Computed values

amorphous InGaZnO_x (In/Ga/Zn molar ratio 3/1/2), Ga atom (bonded to 5 O at 1.86 to 2.12 Å), defect-free, melt-quenched sample 6; LAK on r2SCAN geometries (remark: such values missed their lab check; a learned potential made the glass; the sign means little, as η is near 1); ⁷¹Ga NMR quadrupolar coupling parameter C_Q 9.3 MHz
the gas-phase ligand exchange Rh(Me-amd)(CO)2 + BH3 → RhH(CO)2 + BH2N(C(CH3)(NCH3))(CH3), Me-amd: N,N'-dimethylacetamidinate; PBE0-D3(BJ)//ωB97X-D3(BJ) (remark: not checked against measurements); ΔrH(298 K) -25.1 kJ/mol
bcc Mo(100) slab with one Si adsorbate atom per surface supercell, 159 Å² surface supercell; PBEsol + Boltzmann transport (remark: the same calculation in r2SCAN missed its lab check; the bare face reconstructs in this cell); 1 - p (0 for a specular surface) 0.719; one surface's contribution to (ρ − ρ0)d in a thick film 8.81 μΩ cm nm; diffuse scattering cross-section per defect, σ_diff 15.4 Å²; resistivity-thickness product increment from surface defects, per unit areal density (1 nm⁻²), referenced to the clean surface 1.88 μΩ cm nm
amorphous hydrogenated silicon carbonitride (a-SiCN:H) containing 39 at.% hydrogen (Si36N22C28H54 model), reaction Si-CH3 + CH3OH → Si-OCH3 + CH4 of one molecule with one Si-CH3 bond, at one 1.87 Å bond picked as typical, with the attacked Si bonded to 1 H and 3 C, and the leaving C to 3 H and 1 Si at angles of 105°, 113° and 114° to the bond, at the transition state; r2SCAN+rVV10 (remark: the glass is a bond-switching model); imaginary frequency (rest of the glass fixed) 1087 1/cm; distance between the attacked Si and the leaving C 2.23 Å; Si–O distance (attacked atom to the molecule's O) 2.05 Å; internuclear distance r from the transferred H to the O of the attacking molecule 1.21 Å; C(leaving)–H(transferred) distance 1.38 Å